Simulation summary

Formula & Case & Theory & Result \\
\hline
single-silanol-terminated (101) surface of α-cristobalite SiO$_{2}$ with a hydroxyl density of 4.9 nm⁻² & etch step (*CH2)Si(CH3)3 + HCl(g) → *CH3 + SiCl(CH3)3(g) (HCl breaking the last Si-C back bond), lateral cell size: 1.63 nm² & r2SCAN+rVV10 & change in the cell's outward dipole (after the step, with any gaseous product gone, from the surface before the step) 0.00 e Å \\
H-terminated Si(110) (one H per surface Si atom) & etch step (*Si)(*SiH)SiH2 + H(g) → (*Si)SiH3 + *SiH• (H• breaking the Si-Si chain bond; once the site has reacted with 1 H2), lateral cell size: 1.25 nm² & r2SCAN+rVV10 & change in the cell's outward dipole (with the products adsorbed, from the surface before the step) 0.01 e Å \\